LiMn₂N₃ in Cmc2₁, No. 36 | r2SCAN | crystal density 4.05 g/cm3 | E_hull (compound itself excluded from the hull) 134 meV per atom | crystal binding energy relative to isolated atoms 4.16 eV/atom | DOS(E_F) 0.23 per eV per atom
mu-Nb₆Co₇ | PBEsol (remark: the magnetic order is undecided) | net magnetization 0.09 μ_B/atom
4Ha-tantalum diselenide | rev-vdW-DF2 | net magnetization 0.00 μ_B/atom
LiAlO₂ (lithium aluminate) in Pna2₁, No. 33 | HSE06 | computed E_gap 6.89 eV
Pt₂HgBi in P6̄m2, No. 187 | r²SCAN+rVV10 | bulk modulus B 130 GPa
LaAsP₄ in P2₁/m, No. 11 | r2SCAN | formation energy -0.67 eV/atom
CdIBr in R3m, No. 160 | r²SCAN+rVV10 | atomic volume 32.3 A^3/atom
ordered Hg₀.₂₅Cd₀.₇₅Se in P4̄3m, No. 215, (110) facet | band alignment in G0W0 (on r²SCAN's bands) | G0W0 ionization potential 6.61 eV | electron affinity χ at the G_0W_0 level 5.47 eV
NbGaSi in Cmcm, No. 63 | r²SCAN+rVV10 | bulk modulus B 163 GPa
Ca₃Mn₂Ir₂O₁₂ in P1, No. 1 | r2SCAN | net magnetization 0.11 μ_B/atom
KGaSb4 in Pnma, (101) surface | the study of adsorption in HSE06 (starting from r²SCAN's structures) | E_ads of CO (HSE06) -0.14 eV
Ac2S3 in Pnma | r2SCAN | atomic volume 27.9 A^3/atom
SrCu₂Sn₂ in C2/m, No. 12, (401̄) facet | r2SCAN | non-dissociative CO₂ adsorption energy with the r2SCAN functional -0.82 eV
Nb₂C (diniobium carbide) in Pnma, No. 62 | r²SCAN+rVV10 | atomic volume 14.0 A^3/atom
KAg2SbS4 in I-42m | r²SCAN+rVV10 | elongation of the Wulff shape 1 | flatness of the minimum-surface-energy crystal shape 1.08 | area fraction of the dominant facet family in the Wulff shape 44 % | ⟨γ⟩_Wulff 0.33 J/m2 | formation energy at a particle size of 5 nm -0.412 eV/atom | particle sphericity from the Wulff construction 0.89
IrBiSb in P2₁/c, No. 14, (100) facet | r2SCAN | r²SCAN ΔE_ads(H) -0.52 eV | r²SCAN ΔE_ads(S) -0.25 eV | hydrogen adsorption energy minus sulfur adsorption energy with the r2SCAN meta-GGA functional -0.27 eV
Y2ThCo in Pnma | r2SCAN | modulus of rigidity 28 GPa | elastic modulus 72 GPa
Sr₂Bi₃ in Pnna, No. 52 | r2SCAN | formation energy -0.84 eV/atom
Fe₂Rh₂Ga in R3̄m, No. 166, (011̄5) facet, slab: large | r2SCAN | r²SCAN ΔE_ads(O) -0.504 eV
Ca5Nb5O17 in Pnnm | r2SCAN | modulus of rigidity 65 GPa | elastic modulus 166 GPa
CaPtAl₂ in Cmcm, No. 63 | r2SCAN | net magnetization 0.00 μ_B/atom
Ho₂Nb₃Si₄ in Pnma, No. 62 | r2SCAN | crystal density 7.44 g/cm3 | E_hull (compound itself excluded from the hull) -81 meV per atom | DOS(E_F) 0.32 per eV per atom
CaMn₃Al₉ in C2/m, No. 12 | r2SCAN | elongation of the Wulff shape 1.07 | flatness of the minimum-surface-energy crystal shape 1.02 | area fraction of the dominant facet family in the Wulff shape 30 % | ⟨γ⟩_Wulff 1.30 J/m2 | formation energy at a particle size of 5 nm -0.105 eV/atom | particle sphericity from the Wulff construction 0.95
Sc₂ZrTi₂N₆ in Cmcm, No. 63 | r2SCAN | computed E_gap 0.00 eV
La12Ni6Ga in Im-3, (321) surface, no spin | r2SCAN | work function 2.82 eV
Cu₈Ge in I4/mmm, No. 139 | r²SCAN+rVV10 | elongation of the Wulff shape 1.03 | flatness of the minimum-surface-energy crystal shape 1 | area fraction of the dominant facet family in the Wulff shape 51 % | ⟨γ⟩_Wulff 1.728 J/m2 | formation energy at a particle size of 5 nm 0.164 eV/atom | particle sphericity from the Wulff construction 0.95
PdIrO₄ in P2/m, No. 10, (101̄) facet | the study of a molecule's splitting in DFT (r²SCAN, on a path from the gas that only a learned potential relaxed) (remark: on (10−1)) | E_a(H₂(g) dissociative adsorption, r2SCAN) 0 eV
SiO₂ (silica) in C2/m, No. 12 | r2SCAN | crystal density 1.76 g/cm3 | E_hull (compound itself excluded from the hull) 21 meV per atom | crystal binding energy relative to isolated atoms 6.45 eV/atom; vs observed: SiO2 (hexagonal): density = 2650 kg/m³, or 2.65 g/cm³ (298 K); SiO2 (phase not stated): cohesive energy = 6.25 eV per atom (from heats of formation and atomization)
CeNi₂Sn₂ in P4/nmm, No. 129, (110) facet | r2SCAN | specific surface energy 1.36 J/m2
Pb₇PdZr₈O₂₄ in Cm, No. 8 | B3LYP | formation energy -2.64 eV/atom
CuNbTe2 in P21/m, (10-1) surface | RPBE | ΔE_H (RPBE) 0.43 eV | *OH adsorption energy ΔE from RPBE 0.115 eV | RPBE adsorption energy of H relative to that of OH 0.31 eV
UNbC₂ in R3̄m, No. 166, neutral C vacancy defect (Vac_C) | r2SCAN | change in net magnetic moment per vacancy 1.27 μB